According to rev-vdW-DF2//r2SCAN+rVV10, the reaction Cl* + SiMe3* → SiMe3Cl (ligand's removal by a reducing agent's fragment; following SiMe3Cl → SiMe3* + Cl*; the grafted Si is bonded to one Al of the surface) on Al(111) surface, no adsorbates or surface termination groups (1.10 nm² surface cell) (remark: not checked against measurements) has an activation energy barrier (E_a) of 1.21 eV and a reverse reaction barrier relative to the adsorbed product state of 0.92 eV.